sphalerite-type ZnS(110) with one H2S for each top-layer Zn, one third of them dissociated into SH and H, surface S atom (bonded to 3 Zn, and to Zn of the adsorbate; 2.0 Å below the adsorbate-free surface's top heavy atom) beside the adsorbed product of the step S-H* + ZnEt2 → S-ZnEt* + C2H6, coverage 0.82 per nm² by r²SCAN+rVV10 (remark: the surface is metastable, as it has a lower form; the product may have lower forms) → shortest S-Zn bond distance 2.30 Å, largest bond length d(S–Zn) 2.31 Å, S–Zn bond length to the adsorbate 2.39 Å